Computed values

orthorhombic NbWVSi$_6$ [#42]
functional: rev-vdW-DF2
E$_{form}$: -0.31 eV atom⁻¹